DFT results

Compound, Space group, Theory, Result
ScTh₃P₂O₃N, Imm2, r²SCAN, density 7.63 g/cm³; energy above competing phases 142 meV/atom; cohesive energy 6.95 eV/atom
Y₅VB₆C₃, P3m1, r²SCAN, density 5.22 g/cm³; energy above competing phases 195 meV/atom; cohesive energy 6.14 eV/atom; states at Fermi level 0.33 per eV per atom